With HSE12s, we obtain for a sheet of LaBrI₂ (Cmcm) (2 layers thick) a calculated band gap of 3.41 eV.
Calculations on φ-AgIn2 (I4/mcm) with HSE03 yield a calculated band gap of 0.00 eV. Experiment gives AgIn2 (I4/mcm) a band gap of 0 eV (C16, a metal, no gap).
Calculations on a sheet of NbCoTe₂ (Cmce) (1L nanosheet) with rVV10 yield a calculated band gap of 0.00 eV.
With PBEsol+DMFT, we obtain for Mg₃Y₃RhPd₂ (P6̄2m) a calculated band gap of 0.00 eV.